Formula, System, Functional, Remark, Result
interstitial H near the interface of amorphous HfO2 on amorphous In3GaZn2O8, "5.6 Å into the amorphous HfO2 from interface 2, bonded to 1 Hf + 1 O at charge +1, bonded to 2 Hf at charge -1, Fermi level at the VBM of amorphous In3GaZn2O8, against H2 molecules", HISS, one site in one model; its depth differs with its charge; not checked against measurements, formation energy (q = -1) 4.34 eV
interstitial O near the interface of Al2O3 on cation-terminated In0.5Ga0.5As(001), "6.0 Å into the In0.5Ga0.5As from interface 2, the lower cation-terminated (001) face of In0.5Ga0.5As against Al2O3, bonded to 1 As + 1 Ga + 1 In at charge +2, bonded to 2 Ga + 2 In at charge -2, Fermi level at the VBM of In0.5Ga0.5As, against O2 molecules", r2SCAN meta-GGA, one site in one model; its depth differs with its charge; not checked against measurements, formation energy (q = +2) -0.88 eV; formation energy (q = +1) -0.97 eV; formation energy (q = -2) 0.25 eV
O_i in a-InGaZnO₄, "at a site where it rests at charge 0 as a peroxide ion, with O bonded to Ga at 1.98 Å, Zn at 2.23 Å, In at 2.25 Å, and O bonded to Ga at 1.97 Å, Zn at 2.43 Å, Fermi level at the conduction band minimum, against ½O2", HSE06 hybrid DFT, "a learned potential made the glass; not checked against measurements, and a related check on crystals missed; a single hole may be bound too weakly; one site in one model", "defect formation energy, q = -1 -0.06 eV"
Hf(NH2)CpCl2 adsorbed on Hf/N-terminated HfN(100), -, optB88-vdW//rev-vdW-DF2, the same calculation in rev-vdW-DF2 missed its lab check, "formation energy referenced to solid Hf and gas-phase CH₄, HCl, NH₃ and H₂ -2.82 eV"
"F_i defect in amorphous In-Zn oxide, cation ratio In:Zn = 1:3", "site where it relaxes to a fluoride ion in charge state -1, F coordinated to two Zn atoms at 2.03 and 2.05 Å, EF at the CBM, relative to ½F₂", HSE06 (relaxed in HSE06), a learned potential made the glass; not checked against measurements; one site in one model, "defect formation energy, q = -1 -2.86 eV"
NH₂ on the Si-terminated (110) surface of Mo₅Si₃, -, rev-vdW-DF2, this method missed its lab check, energy of formation from NH₃(g) and H₂(g) -1.24 eV
C on Si's site near the interface of SiO2 on 4H-SiC(11-20), "2.0 Å into the amorphous SiO2 from interface 2, at a site bonded to 1 C + 3 O, Fermi level at the VBM of 4H-SiC, against graphite and Si", HSE06 hybrid DFT, one site in one model; includes a wider rearrangement of the stack; not converged with the cell's size; its depth differs with its charge; not checked against measurements, formation energy (q = -1) 9.75 eV
SiHCl₂ adsorbed at 1.3 iPr-amd nm⁻² precoverage on the Si-terminated CoSi₂(111) surface, "1.49 nm² cell, iPr-amd: N,N'-diisopropylacetamidinate", r2SCAN+rVV10//rev-vdW-DF2, the same calculation in rev-vdW-DF2 missed its lab check on clean surfaces, "E_form (ref. HCl(g), SiH₄(g), H₂(g)) -3.05 eV"
an O vacancy near the interface of Al2O3 on Ga-terminated GaAs(001), "4.7 Å into the amorphous Al2O3 from interface 2, the lower cation-terminated (001) face of GaAs against Al2O3, at a site bonded to 4 Al, Fermi level at the VBM of GaAs, against O2 molecules", HISS, one site in one model; not checked against measurements, formation energy (q = +1) 5.89 eV; formation energy (q = 0) 7.14 eV
Al(C2H5)2Cp adsorbed on Al/Ru-terminated RuAl(110), -, r2SCAN+rVV10//rev-vdW-DF2, "the same calculation in rev-vdW-DF2 missed its lab check; an adsorbate's ring lies on the surface, and has nearly left its metal; the slab's lower magnetic state isn't used", "formation energy (against Al(C2H5)2Cp(g)) -3.60 eV; E_f [reference phases: Al(s), CH₄(g), H₂(g)] 6.07 eV"
additional Si adatom on Ir(211) already carrying 3.7 Si atoms/nm², A = 1.09 nm², rev-vdW-DF2, this method missed its lab check on clean surfaces, energy of formation from SiH₄(g) and H₂(g) -1.50 eV; coverage-induced change in adsorption energy from the clean surface (positive if weaker) 0.96 eV
O_i in a-In-Ga-Zn-O (In:Ga:Zn = 2:1:1), "site where the defect resides as a peroxide in charge state 0, first O coordinated by In (2.25, 2.34 Å), second O by In (2.23, 2.29, 2.30 Å), Fermi level at the conduction band minimum, relative to ½O₂", HISS, "a learned potential made the glass; not checked against measurements, and a related check on crystals missed; one site in one model; includes a lasting rearrangement of the glass", "defect formation energy, q = -2 -1.66 eV"